| crystal | space group | case | measured | method | computed band gap Eg [eV] |
|---|---|---|---|---|---|
| Mn6Fe3Co2Ni | Cm, #8 | +0.5% biaxial strain in the (001) plane | - | HSEsol | 0.00 |
| CdIn2Se4 | P-42m, #111 | - | band gap 1.55 eV (α, indirect, photoconductivity) | PBEsol | 0.87 |
| VMo2TaSe8 | P3m1, #156 | +1.5% uniaxial strain along [11-20], other dimensions held | - | rev-vdW-DF2 | 0.00 |
| Ge7S2SeTe4 | R3m | - | - | PBEsol | 0.22 |